RPBE on r2SCAN geometries run on α-cristobalite SiO2(101) with 4.9 F per nm², recoil ejection of Si from the surface, kick along the outward normal to the Si atom, which has 4 Si-O bonds to the surface and lies 2.44 Å below the highest atom, 1.63 nm² cell at 0 K (remark: not checked against measurements) finished: E_removal (neutral Si to infinite separation, unrelaxed) = 20.08 eV
rev-vdW-DF2//r2SCAN+rVV10 run on Si(111) whose top-layer Si atoms each carry one Cl, etch step (*Si)3SiCl + F(g) → Si-F-Si, with the radical bridging the two atoms whose bond has parted (F• breaking the Si-Si back bond), surface area of 1.15 nm² per cell (remark: not checked against measurements; the gas has taken charge in one state, which semilocal DFT tends to put too low) finished: adsorption energy E_ads prior to reaction, with negative values for exothermic adsorption = -0.87 eV